Calculations on the (010) surface plane of double perovskite NaPr₂IrO₆ (terminated by O over O) with r2SCAN (remark: 4f levels left out) yield a filled surface states above valence top of 0.13 eV and a tensile surface stress averaged over directions of -0.3 N/m.
Calculations on the O_P–Sn_In center in indium phosphide with HSE06 (remark: shallow levels aren't counted) yield a highest stable charge of 2 e and a lowest stable charge of 0 e.